PBE run on Zn4SeTe3 (I-42m) (remark: doubtful: it includes the strain energy of another functional's geometry) finished: energy of formation = -0.5 eV per atom
GLLB-SC run on CdCl2 (R-3m) finished: mean electron mass = 0.44 electron masses